Computed values

We ran scalar-relativistic r²SCAN on an isolated pair of neutral Ar and Cr atoms (lowest electronic state found, spin-unrestricted) and found that its ⟨S^2⟩ at 0.5 Å separation is 0.00, its ⟨S^2⟩ at 0.6 Å separation is 0.00, its ⟨S^2⟩ at 0.7 Å separation is 2.01, its ⟨S^2⟩ at 0.8 Å separation is 2.01, its ⟨S^2⟩ at 0.9 Å separation is 2.01 and its ⟨S^2⟩ at 1 Å separation is 6.00. When the gas-phase reaction Si(CH3)3(N(C(CH3)(NCH(CH3)2))(CH(CH3)2)) → CH3CH(CH3)NC(CH3)NC(CH3)CH3 + SiH(CH3)3 is calculated with r²SCAN-D4//PBE0-D3(BJ) (remark: not checked against measurements), the 298 K enthalpy of reaction is 119.1 kJ mol⁻¹. We ran r²SCAN on a Zn atom (bonded to 4 O at 1.93 to 2.02 Å) (the higher in coupling of 2 such) in amorphous In-Zn oxide (In:Zn = 1:3) (defect-free, quenched sample 1) (remark: such values missed their lab check; a learned potential made the glass) and found that its zinc-67 quadrupolar coupling C_Q is 17.0 MHz and its quadrupolar asymmetry parameter η_Q is 0.79. When β-ZrSi (No. 63) is calculated with r²SCAN (remark: not checked against measurements), the total Fermi surface area, summed over both spins is 13.1 Å⁻², the mean Fermi velocity v_F is 6.40 ×10⁵ m/s and the density of states at the Fermi level is 0.242 states/(eV atom). When a single molybdenum adatom at an A-type step, with its square microfacet, on Ru(0001) is calculated with transition-state theory on r²SCAN+rVV10 with PBEsol's prefactor (remark: this method missed its lab check on barriers; the slab's magnetism may be an artefact), the hop frequency per pathway on the terrace at 25 °C is 330 s⁻¹, the hop frequency per pathway on the terrace at 100 °C is 33000 s⁻¹, the hop frequency per pathway on the terrace at 250 °C is 6.3e+06 s⁻¹ and the hop frequency per pathway on the terrace at 400 °C is 1.2e+08 s⁻¹. When gaseous LaHEt2 (name: diethylhydridolanthanum) is calculated with PBE0-D3(BJ)//ωB97X-D3(BJ) (remark: not checked against measurements), the vertical ionization energy is 7.56 eV, the AIE (cation rearranges) is 6.84 eV, the electron affinity (vertical) is 0.24 eV, the adiabatic electron affinity (AEA) is 0.43 eV and the vertical detachment energy of the anion is 0.65 eV. We ran r²SCAN+rVV10 on an F atom (in F4P; bonded to P; F-P 1.55 Å; one of 2 alike) of reacted PF5 (split into F4HOP (with OH from the slab, with no bond to the surface) and F (on Si)) on α-cristobalite SiO2(101) surface with 4.9 single silanol groups per nm² (areal coverage of 0.61 per square nanometer) (remark: other products may be lower) and found that its height above the topmost non-hydrogen atom of the adsorbate-free surface is 2.5 Å. We ran r²SCAN molecular dynamics on the recoil ejection of SiF3 from the surface of initially bare Si(100), with buckled dimers (p(2×2)), then modified (added HF: 6.8 per nm²) (kick along the outward normal to the group SiF3 as a whole, which has 1 Si-Si bond to the surface and whose Si lies 1.17 Å below the highest atom, 1.18 nm² cell at 0 K, one trajectory after a recoil of 4.895 eV) and found that its out-of-plane translational kinetic energy of the SiF3 group at time 16.3 fs is 4.15 eV, its out-of-plane translational kinetic energy of the SiF3 group at time 34.3 fs is 3.02 eV, its out-of-plane translational kinetic energy of the SiF3 group at time 53.8 fs is 2.00 eV, its out-of-plane translational kinetic energy of the SiF3 group at time 82.3 fs is 0.98 eV and its out-of-plane translational kinetic energy of the SiF3 group at time 122.8 fs is 0.46 eV.